First-principles data

indium phosphide, As substitutional on In (AsIn), in its lowest form at each charge / HSE06 hybrid DFT / formation energy change ΔE_form of the defect in charge state 0 for a -1.5% hydrostatic change in cell volume 3 meV / formation energy change ΔE_form of the defect in charge state 0 for a +1.5% hydrostatic change in cell volume -4 meV / strain-induced shift in formation energy under -2% in-plane biaxial strain on (001), charge state q = 0 -15 meV / strain-induced shift in formation energy under +2% in-plane biaxial strain on (001), charge state q = 0 -19 meV / formation energy relative to the unstrained crystal at -1% strain under [110] uniaxial stress, defect charge 0 -8 meV / formation energy relative to the unstrained crystal at +1% strain under [110] uniaxial stress, defect charge 0 -12 meV
hafnium oxide (space group Pca2₁, #29), vacancy–H defect pair (V_Hf–Hᵢ), in its lowest form at each charge / HSE06 hybrid DFT (remark: not checked against measurements) / change in defect formation energy at -1.5% volumetric strain under hydrostatic deformation, charge state -3, Fermi level at the VBM 149 meV / change in defect formation energy at +1.5% volumetric strain under hydrostatic deformation, charge state -3, Fermi level at the VBM -154 meV / change in defect formation energy at -2% biaxial strain in the (001) plane for charge state -3, with the Fermi level at the VBM 13 meV / change in defect formation energy at +2% biaxial strain in the (001) plane for charge state -3, with the Fermi level at the VBM -213 meV / change in defect formation energy at -1% strain under uniaxial stress along [100], charge state -3, Fermi level at the VBM -20 meV / change in defect formation energy at +1% strain under uniaxial stress along [100], charge state -3, Fermi level at the VBM 11 meV
4H-silicon carbide (space group P6₃mc, #186), F substitutional on C (FC), in its lowest form at each charge / HSE06 hybrid DFT (remark: not checked against measurements) / change in defect formation energy at -1.5% volumetric strain under hydrostatic deformation, charge state +3, Fermi level at the VBM 104 meV / change in defect formation energy at +1.5% volumetric strain under hydrostatic deformation, charge state +3, Fermi level at the VBM -107 meV / change in defect formation energy at -2% biaxial strain in the (001) plane for charge state +3, with the Fermi level at the VBM 452 meV / change in defect formation energy at +2% biaxial strain in the (001) plane for charge state +3, with the Fermi level at the VBM -29 meV / E_form(ε = -1%) − E_form(ε = 0), uniaxial σ ∥ [100], q = +3, EF = EV, lowest-energy orientation 238 meV / E_form(ε = +1%) − E_form(ε = 0), uniaxial σ ∥ [100], q = +3, EF = EV, lowest-energy orientation 38 meV
B20 cobalt monosilicide (space group P2₁3, #198), Sb substitutional on Si (SbSi) / DFT (PBEsol) (remark: a doubtful electronic state; not checked against measurements) / hydrostatic strain-induced shift in formation energy at ΔV/V = -1.5% 218 meV / hydrostatic strain-induced shift in formation energy at ΔV/V = +1.5% -210 meV / strain-induced change in formation energy, (001) biaxial strain of -2% 369 meV / strain-induced change in formation energy, (001) biaxial strain of +2% -326 meV / ΔE^f (σ ∥ [100], ε = -1%) 64 meV / ΔE^f (σ ∥ [100], ε = +1%) -61 meV
silicon, interstitial Pd atom (Pdᵢ), in its lowest form at each charge / HSE06 hybrid DFT / formation energy change ΔE_form of the defect in charge state 0 for a -1.5% hydrostatic change in cell volume 76 meV / formation energy change ΔE_form of the defect in charge state 0 for a +1.5% hydrostatic change in cell volume -71 meV / strain-induced shift in formation energy under -2% in-plane biaxial strain on (001), charge state q = 0 120 meV / strain-induced shift in formation energy under +2% in-plane biaxial strain on (001), charge state q = 0 -127 meV / formation energy relative to the unstrained crystal at -1% strain under [110] uniaxial stress, defect charge 0 25 meV / formation energy relative to the unstrained crystal at +1% strain under [110] uniaxial stress, defect charge 0 -32 meV
ordered Hf₀.₅Zr₀.₅O₂ (space group Pc, #7), C–F defect pair (CO–FO), an ordered alloy, in its lowest form at each charge / HSE06 hybrid DFT (remark: not checked against measurements) / change in defect formation energy at -1.5% volumetric strain under hydrostatic deformation, charge state +1, Fermi level at the VBM 144 meV / change in defect formation energy at +1.5% volumetric strain under hydrostatic deformation, charge state +1, Fermi level at the VBM -151 meV / change in defect formation energy at -2% biaxial strain in the (001) plane for charge state +1, with the Fermi level at the VBM 159 meV / change in defect formation energy at +2% biaxial strain in the (001) plane for charge state +1, with the Fermi level at the VBM -208 meV / change in defect formation energy at -1% strain under uniaxial stress along [100], charge state +1, Fermi level at the VBM -21 meV / change in defect formation energy at +1% strain under uniaxial stress along [100], charge state +1, Fermi level at the VBM 14 meV
IGZO (space group P2/m, #10), Mn substitutional on Ga (MnGa), with its cations ordered, in its lowest form at each charge / HSE06 hybrid DFT (remark: the supercell may bias an open shell's anisotropy; not checked against measurements) / change in defect formation energy at -1.5% volumetric strain under hydrostatic deformation, charge state -1, Fermi level at the VBM 80 meV / change in defect formation energy at +1.5% volumetric strain under hydrostatic deformation, charge state -1, Fermi level at the VBM -82 meV / change in defect formation energy at -2% biaxial strain in the (001) plane for charge state -1, with the Fermi level at the VBM 248 meV / change in defect formation energy at -1% strain under uniaxial stress along [100], charge state -1, Fermi level at the VBM 14 meV / change in defect formation energy at +1% strain under uniaxial stress along [100], charge state -1, Fermi level at the VBM -15 meV
wurtzite GaN (space group P63mc), Ge on Ga's site next to a vacancy of N, in its lowest form at each charge / HSE06 hybrid DFT (remark: not checked against measurements) / change in defect formation energy at -1.5% volumetric strain under hydrostatic deformation, charge state +1, Fermi level at the VBM -19 meV / change in defect formation energy at +1.5% volumetric strain under hydrostatic deformation, charge state +1, Fermi level at the VBM 5 meV / change in defect formation energy at -2% biaxial strain in the (001) plane for charge state +1, with the Fermi level at the VBM -267 meV / change in defect formation energy at +2% biaxial strain in the (001) plane for charge state +1, with the Fermi level at the VBM 268 meV / E_form(ε = -1%) − E_form(ε = 0), uniaxial σ ∥ [100], q = +1, EF = EV, lowest-energy orientation -2 meV / E_form(ε = +1%) − E_form(ε = 0), uniaxial σ ∥ [100], q = +1, EF = EV, lowest-energy orientation 65 meV
hexagonal lanthanum oxide, Si–vacancy defect pair (SiLa–VO), in its lowest form at each charge / HSE06 hybrid DFT (remark: not checked against measurements) / change in defect formation energy at -1.5% volumetric strain under hydrostatic deformation, charge state +1, Fermi level at the VBM -8 meV / change in defect formation energy at +1.5% volumetric strain under hydrostatic deformation, charge state +1, Fermi level at the VBM -18 meV / change in defect formation energy at -2% biaxial strain in the (001) plane for charge state +1, with the Fermi level at the VBM -510 meV / change in defect formation energy at +2% biaxial strain in the (001) plane for charge state +1, with the Fermi level at the VBM 360 meV / E_form(ε = -1%) − E_form(ε = 0), uniaxial σ ∥ [100], q = +1, EF = EV, lowest-energy orientation -24 meV / E_form(ε = +1%) − E_form(ε = 0), uniaxial σ ∥ [100], q = +1, EF = EV, lowest-energy orientation 35 meV
monoclinic zirconia, Ru substitutional on Zr (RuZr), in its lowest form at each charge / HSE06 hybrid DFT (remark: the supercell may bias an open shell's anisotropy; not checked against measurements) / formation energy change ΔE_form of the defect in charge state 0 for a -1.5% hydrostatic change in cell volume -46 meV / formation energy change ΔE_form of the defect in charge state 0 for a +1.5% hydrostatic change in cell volume 50 meV / strain-induced shift in formation energy under -2% in-plane biaxial strain on (001), charge state q = 0 -246 meV / strain-induced shift in formation energy under +2% in-plane biaxial strain on (001), charge state q = 0 199 meV / formation energy relative to the unstrained crystal at -1% strain under [100] uniaxial stress, defect charge 0 -16 meV / formation energy relative to the unstrained crystal at +1% strain under [100] uniaxial stress, defect charge 0 20 meV
cubic diamond (carbon), substitutional Sc atom (ScC), in its lowest form at each charge / HSE06 hybrid DFT / change in defect formation energy at -1.5% volumetric strain under hydrostatic deformation, charge state -1, Fermi level at the VBM 606 meV / change in defect formation energy at +1.5% volumetric strain under hydrostatic deformation, charge state -1, Fermi level at the VBM -596 meV / strain-induced change in formation energy of the defect in charge state -1 with the Fermi level at the valence band maximum, most favourable orientation, (001) biaxial strain of -2% 1233 meV / strain-induced change in formation energy of the defect in charge state -1 with the Fermi level at the valence band maximum, most favourable orientation, (001) biaxial strain of +2% -1686 meV / E_form(ε = -1%) − E_form(ε = 0), uniaxial σ ∥ [110], q = -1, EF = EV, lowest-energy orientation 268 meV / E_form(ε = +1%) − E_form(ε = 0), uniaxial σ ∥ [110], q = -1, EF = EV, lowest-energy orientation -434 meV
θ-copper dialuminide (space group I4/mcm, #140), Fe substitutional on Cu (FeCu) / DFT (PBEsol) (remark: not checked against measurements) / hydrostatic strain-induced shift in formation energy at ΔV/V = -1.5% -32 meV / hydrostatic strain-induced shift in formation energy at ΔV/V = +1.5% 32 meV / strain-induced change in formation energy, (001) biaxial strain of -2% -2 meV / strain-induced change in formation energy, (001) biaxial strain of +2% -15 meV / ΔE^f (σ ∥ [100], ε = -1%) 0 meV / ΔE^f (σ ∥ [100], ε = +1%) -2 meV
β-silicon nitride, interstitial O atom (Oᵢ), in its lowest form at each charge / HSE06 hybrid DFT (remark: not checked against measurements) / formation energy change ΔE_form of the defect in charge state 0 for a -1.5% hydrostatic change in cell volume 61 meV / formation energy change ΔE_form of the defect in charge state 0 for a +1.5% hydrostatic change in cell volume -63 meV / strain-induced shift in formation energy under -2% in-plane biaxial strain on (001), charge state q = 0 79 meV / strain-induced shift in formation energy under +2% in-plane biaxial strain on (001), charge state q = 0 -101 meV / ΔE_form (-1% strain, uniaxial stress ∥ [100], q = 0, most stable orientation) -33 meV / ΔE_form (+1% strain, uniaxial stress ∥ [100], q = 0, most stable orientation) -79 meV
MnP-type nickel monosilicide (space group Pnma, #62), Mg substitutional on Ni (MgNi) / DFT (PBEsol) (remark: not checked against measurements) / hydrostatic strain-induced shift in formation energy at ΔV/V = -1.5% 168 meV / hydrostatic strain-induced shift in formation energy at ΔV/V = +1.5% -167 meV / strain-induced change in formation energy, (001) biaxial strain of -2% 227 meV / strain-induced change in formation energy, (001) biaxial strain of +2% -272 meV / ΔE^f (σ ∥ [100], ε = -1%) 33 meV / ΔE^f (σ ∥ [100], ε = +1%) -37 meV
wurtzite AlN (space group P63mc), O on N's site next to interstitial N, in its lowest form at each charge / HSE06 hybrid DFT (remark: not checked against measurements) / formation energy change ΔE_form of the defect in charge state 0 for a -1.5% hydrostatic change in cell volume 187 meV / formation energy change ΔE_form of the defect in charge state 0 for a +1.5% hydrostatic change in cell volume -182 meV / strain-induced shift in formation energy under -2% in-plane biaxial strain on (001), charge state q = 0 158 meV / strain-induced shift in formation energy under +2% in-plane biaxial strain on (001), charge state q = 0 -263 meV / ΔE_form (-1% strain, uniaxial stress ∥ [100], q = 0, most stable orientation) 1 meV / ΔE_form (+1% strain, uniaxial stress ∥ [100], q = 0, most stable orientation) -52 meV
gallium phosphide, In substitutional on Ga (InGa), in its lowest form at each charge / HSE06 hybrid DFT (remark: not checked against measurements) / formation energy change ΔE_form of the defect in charge state 0 for a -1.5% hydrostatic change in cell volume 81 meV / formation energy change ΔE_form of the defect in charge state 0 for a +1.5% hydrostatic change in cell volume -78 meV / strain-induced shift in formation energy under -2% in-plane biaxial strain on (001), charge state q = 0 121 meV / strain-induced shift in formation energy under +2% in-plane biaxial strain on (001), charge state q = 0 -120 meV / formation energy relative to the unstrained crystal at -1% strain under [110] uniaxial stress, defect charge 0 29 meV / formation energy relative to the unstrained crystal at +1% strain under [110] uniaxial stress, defect charge 0 -30 meV